{"compound": "near-interface Ge dangling bond backed by three Ge, GeO2 on Ge(111)", "system": "1.0 Å deep in Ge, measured from interface 1", "method": "TASK", "remark": "one site in one model; the same calculation in HSE06 failed its lab check on Si and SiC", "Fermi energy relative to the Ge VBM at which charge states 0 and -1 are equally stable [eV]": 0.03}